Computed values

compound  symmetry  case  method  result
PdTaTe4  Cm, monoclinic  -0.5% biaxial strain in the (100) plane  LDA  density of states within about 0.2 eV of the Fermi level 0.564 states/eV per atom
FeSi  P6_3/mmc, hexagonal  started as NiAs type  WC  density of states within about 0.2 eV of the Fermi level 0.894 states/eV per atom; mean Fermi velocity 3.212 10⁵ m/s; spin polarisation near the Fermi level 13.47 %